DFT results

- monoclinic Sc3BSe6 [No. 12]: r2SCAN+rVV10 volume 22.7 Å³/atom